PET-MAD-S 1.6 (machine-learned potential) predicts that ordered Sc₀.₈Al₀.₂N (R3̄m, No. 166) ((0001) biaxial strain, ε = -1.2%) has an E(ε) − E(0) of 5.055 meV/atom and a mean in-plane normal stress in the tension-positive convention of -6.468 GPa.
Stillinger-Weber (force field) predicts that ordered Hg₀.₅Zn₀.₅Se (P3m1, No. 156) (uniaxial strain ∥ [11̄00]: -2.4%) has an E(ε) − E(0) of 3.265 meV/atom and a longitudinal stress in uniaxial tension (+) or compression (−) of -1.691 GPa.
MEAM (force field) gives L10 NiCu (uniaxial strain ∥ [110]: -1%) an E(ε) − E(0) of 0.384 meV/atom and a longitudinal stress in uniaxial tension (+) or compression (−) of -1.072 GPa.
MACE-MPA-0 (machine-learned potential) predicts that NbWCN (P3m1) (+2.25% biaxial strain in the (0001) plane) has an E(ε) − E(0) of 15.00 meV/atom and a mean in-plane normal stress in the tension-positive convention of 9.379 GPa.
PBE+D3(BJ) predicts that t-barium tetrafluorostannate (uniaxial strain ∥ [110]: +1%) has an E(ε) − E(0) of 0.191 meV/atom and a longitudinal stress in uniaxial tension (+) or compression (−) of 0.368 GPa.
Buckingham (force field) gives titanium dioxide(B) ((001) biaxial strain, ε = +1.6%) an E(ε) − E(0) of 6.928 meV/atom and a mean in-plane normal stress in the tension-positive convention of 5.612 GPa.
r²SCAN predicts that Sn₅SiGe₆ (P31m, No. 157) (+4.5% [11̄00]/[112̄0] shear strain) has an E(ε) − E(0) of 6.743 meV/atom and a σ_shear of 1.812 GPa.
Stillinger-Weber (force field) gives ordered ZnS₀.₅Se₀.₅ (P3m1, No. 156) ((0001) in-plane biaxial strain of +1.6%, no out-of-plane cell relaxation) an E(ε) − E(0) of 6.118 meV/atom and a mean in-plane normal stress in the tension-positive convention of 2.774 GPa.